Calculated properties

CH3CHCH2 adsorbed on the (110) facet of tetragonal-phase MoSi2 terminated by molybdenum and silicon
functional: optB88-vdW//rev-vdW-DF2
remark: the same calculation in rev-vdW-DF2 missed its lab check on binding energies
harmonic free energy of adsorption at 10 Pa (200 °C): 0.20 eV
harmonic free energy of adsorption at 10 Pa (300 °C): 0.48 eV
harmonic free energy of adsorption at 10 Pa (400 °C): 0.77 eV

cyclo[C(CH2CH3)CH2CH2CHCHCH]* on Ru(10-11)
functional: optB88-vdW//rev-vdW-DF2
remark: the same calculation in rev-vdW-DF2 missed its lab check on binding energies
harmonic free energy of adsorption at 10 Pa (200 °C): -1.33 eV
harmonic free energy of adsorption at 10 Pa (300 °C): -1.03 eV
harmonic free energy of adsorption at 10 Pa (400 °C): -0.73 eV

SiH4 adsorbed on the (110) facet of Mo3Si with Si as the terminating layer
functional: optB88-vdW//rev-vdW-DF2
remark: the same calculation in rev-vdW-DF2 missed its lab check on binding energies
harmonic free energy of adsorption at 10 Pa (200 °C): -0.06 eV
harmonic free energy of adsorption at 10 Pa (300 °C): 0.19 eV
harmonic free energy of adsorption at 10 Pa (400 °C): 0.43 eV

SiH3OCH(CH2N(CH3)2)(CH3) adsorbed on Ni/Si-terminated NiSi(010) (axes b < a < c)
functional: r2SCAN+rVV10//rev-vdW-DF2
remark: the same calculation in rev-vdW-DF2 missed its lab check on binding energies
harmonic free energy of adsorption at 10 Pa (200 °C): -0.51 eV
harmonic free energy of adsorption at 10 Pa (300 °C): -0.19 eV
harmonic free energy of adsorption at 10 Pa (400 °C): 0.12 eV

CH3Cl adsorbed on the Si-terminated C54 TiSi2(111) surface
functional: optB88-vdW//rev-vdW-DF2
remark: the same calculation in rev-vdW-DF2 missed its lab check on binding energies
harmonic free energy of adsorption at 10 Pa (200 °C): 0.76 eV
harmonic free energy of adsorption at 10 Pa (300 °C): 0.97 eV
harmonic free energy of adsorption at 10 Pa (400 °C): 1.18 eV

SiH3N(CH3)2 adsorbed on the (10-12) facet of NbSi2 with Si as the terminating layer
functional: rev-vdW-DF2
remark: this method missed its lab check on binding energies; some starts fell apart, so it may be short-lived
harmonic free energy of adsorption at 10 Pa (200 °C): -0.25 eV
harmonic free energy of adsorption at 10 Pa (300 °C): 0.05 eV
harmonic free energy of adsorption at 10 Pa (400 °C): 0.35 eV

BH2OC(CF3)(CHC(CF3)(O)) adsorbed on Rh(111)
functional: optB88-vdW//rev-vdW-DF2
remark: the same calculation in rev-vdW-DF2 missed its lab check on binding energies; a bond is so stretched that an adsorbate may be little more than its pieces; some starts fell apart, so it may be short-lived
harmonic free energy of adsorption at 10 Pa (200 °C): -0.98 eV
harmonic free energy of adsorption at 10 Pa (300 °C): -0.68 eV
harmonic free energy of adsorption at 10 Pa (400 °C): -0.39 eV

CH2CCH2 on the Al/Rh-terminated (110) surface of RhAl
functional: r2SCAN+rVV10//rev-vdW-DF2
remark: the same calculation in rev-vdW-DF2 missed its lab check on binding energies
harmonic free energy of adsorption at 10 Pa (200 °C): -0.47 eV
harmonic free energy of adsorption at 10 Pa (300 °C): -0.20 eV
harmonic free energy of adsorption at 10 Pa (400 °C): 0.07 eV